Calculated properties

Ca4PbTe5 (100) in I4/mmm, slab thickness = 9.0 Å
functional: HSE12
theoretical VBM–CBM gap: 2.12 eV

CaGa2SiN4 in I-42m
functional: GW (G0W0 from r²SCAN)
theoretical VBM–CBM gap: 3.24 eV

Rh2CoSn in I4/mmm
functional: N12
theoretical VBM–CBM gap: 0.00 eV

ThIrBi, (110) film, about 7 Å thick, with Sc for the outermost Th
functional: HSEsol
theoretical VBM–CBM gap: 0.00 eV

Cs2TlVSe4 in I-42m
functional: HISS
theoretical VBM–CBM gap: 2.92 eV

Ni3AgSn2Bi (010) in Cm, slab thickness = 8.3 Å
functional: HSE
theoretical VBM–CBM gap: 0.00 eV

PtNi2 (100) in C2/m, slab thickness = 7.7 Å
functional: N12
theoretical VBM–CBM gap: 0.00 eV

TiTa4Mo5 in P4/mmm
functional: HSE03
theoretical VBM–CBM gap: 0.00 eV

ordered Ga0.5Al0.5As (11-20) in P-3m1, slab thickness = 11.2 Å
functional: SCAN+rVV10
theoretical VBM–CBM gap: 0.00 eV

CaPt2GeSi (100) in P4/nmm, slab thickness = 12.7 Å
functional: GGA-PBEsol
theoretical VBM–CBM gap: 0.00 eV

MgCd2STe2 (11-20) in P3m1, slab thickness = 8.8 Å
functional: HSEsol
theoretical VBM–CBM gap: 2.43 eV

CsRbH2Br3Cl in C2
functional: HSE
theoretical VBM–CBM gap: 5.41 eV

ordered Sc0.2In0.4Al0.2Ga0.2N in Cm
functional: DSH
theoretical VBM–CBM gap: 2.78 eV

CaAu2AgAl2 (11-20) in P-3m1, slab thickness = 8.9 Å
functional: rMS-RPBEl
theoretical VBM–CBM gap: 0.00 eV

LiMnF4 (010) in P2_1/c, slab thickness = 4.6 Å
functional: HSEsol
theoretical VBM–CBM gap: 4.92 eV

ordered PtSe0.25S1.75 in Pm
functional: HSE06+D3
theoretical VBM–CBM gap: 1.40 eV